formula  symmetry  case  functional  density of states N(E) averaged over approximately EF ± 0.4 eV [states/eV per atom]
Mg4AuSn  R-3m  neutral interstitial O atom (O_{i}), supercell size: 24 atoms  AM05  0.378
Al2NP  P-4m2  neutral interstitial Cu atom (Cu_{i}), supercell size: 32 atoms  GGA-PBEsol  0.076